{"compound": "Ir2CaSi2", "space_group": "#139", "method": "r²SCAN", "V_zz at the Ir nucleus [×10²¹ V/m²]": 4.47, "EFG asymmetry parameter η at the Ir site": 0.00}
{"compound": "AuPd2Sc2", "space_group": "#15", "method": "r²SCAN", "V_zz at the Au nucleus [×10²¹ V/m²]": 14.7, "EFG asymmetry parameter η at the Au site": 0.44, "magnitude of e²qQ/h at the Au site [MHz]": 195, "max. NQR freq. (Au) [MHz]": 100}
{"compound": "Zn3IrSc3Ge2", "space_group": "#189", "method": "r²SCAN", "V_zz at the Ir nucleus [×10²¹ V/m²]": 3.76, "EFG asymmetry parameter η at the Ir site": 0.00}
{"compound": "TcIrLi4O6", "space_group": "#5", "method": "r²SCAN", "V_zz at the Ir nucleus [×10²¹ V/m²]": -26.7, "EFG asymmetry parameter η at the Ir site": 0.22, "magnitude of e²qQ/h at the Ir site [MHz]": 527, "max. NQR freq. (Ir) [MHz]": 265}
{"compound": "Au2Ag", "space_group": "#164", "method": "r²SCAN", "V_zz at the Au nucleus [×10²¹ V/m²]": -2.50, "EFG asymmetry parameter η at the Au site": 0.00, "magnitude of e²qQ/h at the Au site [MHz]": 33.1, "max. NQR freq. (Au) [MHz]": 16.5}
{"compound": "Pt2NiCr", "space_group": "#123", "method": "r²SCAN", "V_zz at the Pt nucleus [×10²¹ V/m²]": 5.41, "EFG asymmetry parameter η at the Pt site": 0.54}
{"compound": "Ir2Ta2Sr", "space_group": "#139", "method": "r²SCAN", "V_zz at the Ir nucleus [×10²¹ V/m²]": -26.3, "EFG asymmetry parameter η at the Ir site": 0.00, "magnitude of e²qQ/h at the Ir site [MHz]": 519, "max. NQR freq. (Ir) [MHz]": 259}
{"compound": "SnPt2Ca5", "space_group": "#140", "method": "r²SCAN", "V_zz at the Pt nucleus [×10²¹ V/m²]": -19.4, "EFG asymmetry parameter η at the Pt site": 0.03}